First-principles data

- Ba3BiO (space group Pm-3m): HSE06 density of states within about 0.2 eV of the Fermi level 0.486 states/eV per atom
- Ti3NiS6 (space group R-3): WC density of states within about 0.2 eV of the Fermi level 0.361 states/eV per atom
- tetragonal rutile VO2, +3% [001]/[100] shear strain: BEEF-vdW density of states within about 0.2 eV of the Fermi level 0.540 states/eV per atom, spin polarisation near the Fermi level 99.51 %, largest spin moment on one atom 1.074 μB, energy relative to the unstrained cell 3.490 meV/atom, shear stress 3.679 GPa
- Fe5Ga2Al (space group I4/mmm), non-spin-polarized: rMS-RPBEl density of states within about 0.2 eV of the Fermi level 1.372 states/eV per atom, energy relative to the ferromagnetic start 320.0 meV per Fe atom
- LaCdIn2Al4 (space group P4/mmm), ε_[110] = +3%, uniaxial: MS2 density of states within about 0.2 eV of the Fermi level 0.364 states/eV per atom, energy relative to the unstrained cell 2.448 meV/atom, uniaxial stress, positive in tension 1.065 GPa
- TiSiGe (space group Fdd2): LDA density of states within about 0.2 eV of the Fermi level 0.355 states/eV per atom
- HfZrCN (space group P4mm): SCAN density of states within about 0.2 eV of the Fermi level 0.194 states/eV per atom
- Sb2AlP2As (space group I4/mmm): LDA (remark: doubtful) density of states within about 0.2 eV of the Fermi level 0.212 states/eV per atom
- Ta7Cr (space group C2/m): PBEsol density of states within about 0.2 eV of the Fermi level 1.145 states/eV per atom
- Co3GaAl2In (space group C2/m), -4.5% biaxial strain in the (001) plane: SCAN+rVV10 density of states within about 0.2 eV of the Fermi level 0.368 states/eV per atom, spin polarisation near the Fermi level 24.07 %, largest spin moment on one atom 0.573 μB
- Ru2Sn3Pb (space group Fmm2): r2SCAN+rVV10 density of states within about 0.2 eV of the Fermi level 0.658 states/eV per atom
- Hf2TiSSe5 (space group P3m1), (0001) biaxial strain, ε = +0.5%: vdW-DF3-opt1 density of states within about 0.2 eV of the Fermi level 0.119 states/eV per atom
- V6AgAu (space group Pm-3): LDA density of states within about 0.2 eV of the Fermi level 1.790 states/eV per atom
- PtZn3 (space group I4/mmm): r2SCAN density of states within about 0.2 eV of the Fermi level 0.218 states/eV per atom, mean Fermi velocity 10.28 10⁵ m/s, shear modulus (Hill average) 57.17 GPa, Young's modulus (Hill average) 152.3 GPa, elastic constant C11 195.5 GPa, elastic constant C12 151.7 GPa
- MnP-type PdGe (space group Pnma): AM05 density of states within about 0.2 eV of the Fermi level 0.247 states/eV per atom
- LaInGa (space group P63/mmc): MN12-SX density of states within about 0.2 eV of the Fermi level 0.437 states/eV per atom
- YMnC (space group P4_2/mmc): LDA (remark: not the ground state) density of states within about 0.2 eV of the Fermi level 1.027 states/eV per atom, spin polarisation near the Fermi level -44.97 %, largest spin moment on one atom 2.016 μB
- WAlO4 (space group Cmmm), (001) biaxial strain, ε = +1.5%: WC density of states within about 0.2 eV of the Fermi level 0.220 states/eV per atom
- Ni3Fe2Co2 (space group Imm2): PBEsol density of states within about 0.2 eV of the Fermi level 0.918 states/eV per atom, spin polarisation near the Fermi level -60.71 %, largest spin moment on one atom 2.600 μB
- TiRhCu2 (space group I4/mmm), ε_[100] = -3%, uniaxial: r2SCAN density of states within about 0.2 eV of the Fermi level 0.402 states/eV per atom, mean Fermi velocity 3.889 10⁵ m/s, energy relative to the unstrained cell 4.049 meV/atom, uniaxial stress, positive in tension -3.206 GPa
- MoPt3Si5 (space group P3m1): AM05 density of states within about 0.2 eV of the Fermi level 0.483 states/eV per atom
- 6R-TaS2 (space group R3m): LDA density of states within about 0.2 eV of the Fermi level 0.596 states/eV per atom
- TiMo2Se6 (space group P3m1), +5.4% [1-100]/[11-20] shear strain: GFN1-xTB (tight binding) density of states within about 0.2 eV of the Fermi level 0.535 states/eV per atom, energy relative to the unstrained cell 6.630 meV/atom, shear stress 2.077 GPa
- Ni2In-type MnFeGe (space group P63/mmc), +1% uniaxial strain along [1-100]: BEEF-vdW density of states within about 0.2 eV of the Fermi level 0.774 states/eV per atom, spin polarisation near the Fermi level -18.60 %, largest spin moment on one atom 2.840 μB
- Ta2SnTe4 (space group Imm2): rev-vdW-DF2 density of states within about 0.2 eV of the Fermi level 0.354 states/eV per atom
- ordered KRu2As1.5P0.5 (space group Amm2): PBEsol density of states within about 0.2 eV of the Fermi level 0.540 states/eV per atom
- delta-Al3Ni2 (space group P-3m1): rSCAN density of states within about 0.2 eV of the Fermi level 0.239 states/eV per atom
- Ti2CoNiSi2 (space group R3m): r2SCAN density of states within about 0.2 eV of the Fermi level 0.606 states/eV per atom
- TaHf2Cr4Mo (space group Pmmm), with the lattice vectors of TaNb2Cr4Mo: optB86b-vdW density of states within about 0.2 eV of the Fermi level 1.132 states/eV per atom
- Ta5Cr2 (space group R-3m): EV93 density of states within about 0.2 eV of the Fermi level 1.046 states/eV per atom
- TiSiC2 (space group Pmm2): PBEsol density of states within about 0.2 eV of the Fermi level 0.388 states/eV per atom, mean Fermi velocity 4.831 10⁵ m/s
- TiPd2In (space group P4/mmm): r2SCAN density of states within about 0.2 eV of the Fermi level 0.551 states/eV per atom, mean Fermi velocity 3.663 10⁵ m/s, shear modulus (Hill average) 38.83 GPa, Young's modulus (Hill average) 106.7 GPa, elastic constant C11 175.4 GPa, elastic constant C12 146.0 GPa